DFT results

crystal, symmetry, system, theory, result
hexagonal-diamond Ge, -, +4.5% equibiaxial strain in (11-20), MS-PBEl, average in-plane stress (tensile positive) 5.976 GPa
C7H10O5, #1, under an applied pressure of 3 GPa, revPBE0, calculated VBM–CBM gap 7.25 eV